Calculated properties

compound & symmetry & case & method & remark & result \\
\hline
HgBe₃S₃Se & R3m & -1% uniaxial strain along [11-20] & r2SCAN & without LO-TO splitting & highest Γ-point phonon frequency 647 cm^-1 \\
Hg₂Cd₃S₂Te₃ & R3m & - & optB88-vdW & - & computed energy gap 0.00 eV \\
Ti-Mo-Co compound Ti₅MoCo₄ & P4/mmm & +1.5% biaxial strain in the (110) plane & HSE06 & - & computed energy gap 0.00 eV \\
BeLi₂SnS₄ (beryllium lithium tin sulfide) & I4̄ & - & HSE06 & - & computed energy gap 3.66 eV \\
wurtzite Si₀.₅Ge₀.₅ & P6₃mc & +1.2% shear strain between [11-20] and [0001] & r2SCAN & - & lowest zone-center optical phonon frequency (negative if imaginary) 77.36 cm^-1 \\
LaScPtSi₂ (lanthanum scandium platinum silicide) & I4̄m2 & - & PBEsol & - & resistivity–mean free path product in the basal plane 38.89 10⁻¹⁶ Ω m²; bulk resistivity × MFP, c direction 41.96 10⁻¹⁶ Ω m²; ν (Hill average) 0.283; polycrystalline P-wave velocity 5.126 km s⁻¹; aggregate shear-wave velocity VS 2.820 km s⁻¹; Debye temperature from elastic wave velocities 349.5 K \\
BaSiP₂O₈ & C2/m & -2% uniaxial strain along [010] & PBEsol & without LO-TO splitting & highest Γ-point phonon frequency 1195 cm^-1 \\
hexagonal ZnS & - & -2.4% uniaxial strain along [11-20], other dimensions held & PET-OMAD-S (machine-learned potential) & - & elastic strain energy 4.522 meV/atom; uniaxial normal stress (compression negative) -3.184 GPa \\
Mg4IrCu & I422 & - & HSE12s & - & computed energy gap 0.00 eV \\
Ti4AuAsN2 & P-6m2 & - & OFR2 & doubtful: it includes the strain energy of another functional's geometry & formation energy -1.33 eV/atom \\
Rb₂KTlI₄ (rubidium potassium thallium iodide) & P2/m & - & HSE06 & without LO-TO splitting & highest Γ-point phonon frequency 101 cm^-1 \\
Y₇ScO₄ (yttrium scandium oxide) & C2 & - & PBEsol & - & mean density of states in a window of roughly ±0.4 eV centred on EF 0.692 states/eV per atom; Hill shear modulus 54.78 GPa; Young's modulus E in the Hill approximation 137.5 GPa; highest Γ-point phonon frequency of the simulation cell 419.7 cm^-1; mixing enthalpy with respect to I41/amd Sc₂O and I41/amd Y₂O 13.95 meV/atom; ν (Hill average) 0.255 \\
SbPO₅ & P4/nmm & - & PBEsol & - & stiffness matrix element C44 62.63 GPa; highest Γ-point phonon frequency of the simulation cell 1131 cm^-1; ν (Hill average) 0.277; polycrystalline P-wave velocity 7.710 km s⁻¹; aggregate shear-wave velocity VS 4.281 km s⁻¹; Debye temperature from elastic wave velocities 628.9 K \\
TaAs (tantalum arsenide) & I4₁md & +0.5% uniaxial strain along [001] & HISS & - & computed energy gap 0.00 eV \\
CdHgZn₂Se₄ (cadmium mercury zinc selenide) & Cm & +2% uniaxial strain along [100], other dimensions held & B1WC & - & computed lowest direct band-gap energy E_dir 1.127 eV \\
ZnGa₂SnN₄ (zinc gallium tin nitride) & Pmm2 & - & LDA+U & - & cell volume per atom 12.0 Å3/atom \\